DFT results

r²SCAN predicts that B2 HoCd (remark: 4f levels left out) has a calculated bandgap of 0.00 eV.
r²SCAN predicts that Ra2UO3N (space group Immm) has an effective mass of electrons of 0.98 m_e.
r²SCAN gives GdCuO3 (space group R-3c) a modulus of rigidity of 77.0 GPa, an E-modulus of 203 GPa, a Poisson ratio (ν) of 0.32, a mass per unit volume of 8.24 g/cm³, a bulk modulus B of 184 GPa and a universal elastic anisotropy index of 0.46.
r²SCAN gives RaScAtO6 (space group P312) an effective mass of electrons in the (001) plane of 0.63 m_e and an electron effective mass me* along the c direction of 0.94 m_e.
r²SCAN predicts that Ta2Ge (space group Pnma) has an absorptive part of the interband relative permittivity at 0.5 eV of 64, an absorptive part of the interband relative permittivity at 0.75 eV of 46, an absorptive part of the interband relative permittivity at 1 eV of 39, an absorptive part of the interband relative permittivity at 1.25 eV of 33, an absorptive part of the interband relative permittivity at 1.5 eV of 28 and an absorptive part of the interband relative permittivity at 2 eV of 24.
r²SCAN predicts that LaPd4In6 (space group I-42m) has an electronic DOS at the Fermi energy of 0.33 per eV per atom.
r²SCAN+rVV10 predicts that La4SiTe2S (space group P2/m) has an avg. Bader charge (La) of 1.55 e, an avg. Bader charge (Si) of -1.96 e, an avg. Bader charge (Te) of -1.34 e and an avg. Bader charge (S) of -1.54 e.
r²SCAN predicts that Hf2SiAs3 (space group P-4m2) has a reflectance dip wavelength of 740 nm and a R_min at the reflectivity dip of 43 %.